Simulation summary

When polar orthorhombic Hf<sub>0.5</sub>Zr<sub>0.5</sub>O<sub>2</sub> (space group 29) with a cation-site Ce fraction of 12.5% (film orientation (111), biaxial strain -2%, one Hf<sub>14</sub>Zr<sub>14</sub>Ce<sub>4</sub>O<sub>64</sub> SQS, switching path: uniform, via Pbcm, oxygen through the cation planes) is calculated with HSE06 on r²SCAN+rVV10 geometries (remark: not checked against measurements), the activation barrier for ferroelectric switching is 164.0 meV per formula unit.